alpha-Al₂O₃, vanadium incorporated on the Al sublattice, charge 0, spin 1, about C3 symmetry, nucleus: Al with 6 O at 1.84 to 1.98 Å, 3.24 Å from the atom with the most spin, mean of 3 alike
functional: DD-PBE0 on HSE06 geometries
²⁷Al quadrupolar coupling constant: 2.39 MHz
Voronoi atomic spin population ρ: 0.002 electrons